Computed values

With r2SCAN+D3(BJ), we obtain for B substituting for C (next to 3 Ti and 3 V) in Ti5V3C2N2 (Cm) (1 in 4) a density of states within about 0.4 eV of the Fermi energy of 0.511 states/eV per atom.
With DFT (PBEsol), we obtain for orthorhombic Pt$_{2}$Pd$_{4}$B (Fddd, #70) a density of states within about 0.4 eV of the Fermi energy of 0.988 states/eV per atom.
Calculations on an Ag dopant on a Ni site (Ag$_{Ni}$) (site 3 of 5) in tetragonal HfNi$_{12}$Al$_{3}$ (P4/mmm, #123) (Ag doping level: 4.17%) with r2SCAN meta-GGA yield a density of states within about 0.4 eV of the Fermi energy of 0.595 states/eV per atom, a spin polarization P close to the Fermi level of -35.90 %, a net μ$_{spin}$ per cell of 3.869 μ_B and a max. atomic spin moment m$_{s}$ of 0.414 μ_B.
With vdW-DF3-opt2, we obtain for a neutral missing Ag atom (v$_{Ag}$) (site 2 of 5) in monoclinic Ag$_{5}$Al$_{7}$ (Pm, #6) (24-atom host supercell) a density of states within about 0.4 eV of the Fermi energy of 0.335 states/eV per atom.